Mg₂BN₂Br [C2/c] by CHGNet 0.3.0 (machine-learned potential) => volume 15.8 Å³/atom
Al₂GaMn [I4/mmm] by DFT-PBEsol => elastic constant C12 97.86 GPa, elastic constant C13 56.68 GPa, elastic constant C33 239.8 GPa, elastic constant C44 73.36 GPa, largest spin moment on one atom 1.944 μB, Poisson's ratio (Hill average) 0.244
GaNaGeSe₃S [P1] by B3LYP => volume 28.9 Å³/atom
Rb3AuI2 [I4/mmm] by r2SCAN+D3(BJ) => computed smallest direct gap 3.335 eV
CuMo₂C [P6₃/mmc] by DFT-r2SCAN => volume 12.8 Å³/atom
Al₅Ni [C2/m] by DFT-r2SCAN => lattice constant a 4.706 Å, lattice constant b 8.297 Å, lattice constant c 4.737 Å, density 3.693 g/cm³, mean distance to the nearest neighbour 2.697 Å, β of the conventional cell 109.7 °
TaSrP₂O₈ [C2/m] by DFT-PBEsol => lowest optical phonon at the zone centre (negative if imaginary) 31.26 cm⁻¹
CSi₃ [P3m1] by DFT (LDA) => density of states within about 0.2 eV of the Fermi level 0.219 states/eV per atom, mean Fermi velocity 5.021 10⁵ m/s
TiGeO4 [I-4m2], -3.6% biaxial strain in the (110) plane, other dimensions held by SevenNet-l3i5 (machine-learned potential) => lowest optical phonon at the zone centre (negative if imaginary) 148.9 cm⁻¹
Co₂YGe₂ [I4/mmm], (001) plane strained biaxially by +1.5% by DFT-r2SCAN => computed band gap 0.00 eV
ScGe (scandium monogermanide) [Cmcm] by DFT-r2SCAN (remark: without LO-TO splitting) => highest zone-center phonon frequency 264 cm-1
Bi2SnSe5 [P1] by B3PW91 => computed band gap 1.94 eV
RbLiTe [F4̄3m] by WC => formation energy -0.86 eV/atom
CaSr₃O₄ [P4̄3m] by DFT-r2SCAN => static dielectric constant 6.8
TlCs₂Cl₃ [Immm], (001) plane strained biaxially by +1.5% by DFT-r2SCAN (remark: without LO-TO splitting) => highest zone-center phonon frequency 128 cm-1
SnZnTi₂ [I4/mmm] by mBEEF => volume 17.0 Å³/atom
ZrSi₂C₃ [Imm2], (100) plane strained biaxially by -1.2% by PET-MAD-S 1.6 (machine-learned potential) => volume 11.9 Å³/atom
Cd₂LaMg [R3̄m], in the MgLaAg₂ lattice by DFT-PBEsol => density of states within about 0.2 eV of the Fermi level 0.535 states/eV per atom, mean Fermi velocity 5.374 10⁵ m/s, Drude plasma energy (mean over directions) 4.346 eV, Drude plasma energy (in the basal plane) 4.145 eV, resistivity times mean free path, ρλ (mean over directions) 15.09 10⁻¹⁶ Ω m², resistivity times mean free path, ρλ (in the basal plane) 17.35 10⁻¹⁶ Ω m²
TiTaZrSi₆ [P2] by DFT-PBEsol => bulk modulus 163 GPa
NiGeO₃ [R3c] by DFT-r2SCAN (remark: not the ground state) => volume 9.4 Å³/atom
BCT-zinc monoxide by DD-PBE0 => computed band gap 2.55 eV; vs observed: ZnO (wurtzite, P63mc): band gap 3.37 eV (bulk)
GaAl₃Cu₂O₈ [R3̄m] by DFT-r2SCAN (remark: doubtful: the cell's symmetry or starting geometry may have kept it from a lower structure) => density of states within about 0.4 eV of the Fermi level 0.331 states/eV per atom, highest zone-centre vibration of the computed cell 736.4 cm⁻¹
PdCo₄Pt [P2/m] by DFT-PBEsol => longitudinal speed of sound in a polycrystal 5.629 km/s, transverse speed of sound in a polycrystal 3.041 km/s, elastic Debye temperature 439.4 K
Mo₂TiCN₂ [P3m1] by WC => density of states within about 0.2 eV of the Fermi level 0.390 states/eV per atom, spin polarisation near the Fermi level -7.77 %, largest spin moment on one atom 0.162 μB